Computed values

CdPd7As2 (I4/mmm) by r²SCAN -> G-modulus 40 GPa, tensile modulus 109 GPa
double perovskite WFeCa2O6 by r²SCAN+U -> G-modulus 65 GPa, tensile modulus 171 GPa
InCuTi (Cmcm) by r²SCAN -> G-modulus 54 GPa, tensile modulus 140 GPa
ordered Mg0.25Cd0.25Zn0.5O (Pm) by r²SCAN -> G-modulus 34 GPa, tensile modulus 95 GPa
La-4310 (I4/mmm) by r²SCAN -> G-modulus 94 GPa, tensile modulus 241 GPa
Bi4ZnPu2 (P-4m2) by r²SCAN -> G-modulus 29 GPa, tensile modulus 74 GPa
SnSiTe3 (P-31m) by r²SCAN+rVV10 -> G-modulus 12 GPa, tensile modulus 32 GPa
Ni8Sn7V(BO3)16 (R-3) by r²SCAN+U -> G-modulus 92 GPa, tensile modulus 235 GPa
ScSbSe3 (R3m) by r²SCAN+D4 -> G-modulus 22 GPa, tensile modulus 54 GPa
NaCl-type barium polonide by r²SCAN -> G-modulus 16 GPa, tensile modulus 41 GPa
Zr2AuSb3 (P-4m2) by r²SCAN+rVV10 -> G-modulus 45 GPa, tensile modulus 119 GPa
Al3AuTa2 (P63/mmc) by r²SCAN -> G-modulus 112 GPa, tensile modulus 277 GPa
Hg3Te2Se (Cc) by r²SCAN -> G-modulus 14 GPa, tensile modulus 37 GPa
Au2PbP2 (Cmcm) by r²SCAN -> G-modulus 31 GPa, tensile modulus 84 GPa
caesium peroxide (Immm) by r²SCAN+rVV10 -> G-modulus 6 GPa, tensile modulus 18 GPa
potassium tetratitanate (C2/m) by r²SCAN -> G-modulus 38 GPa, tensile modulus 98 GPa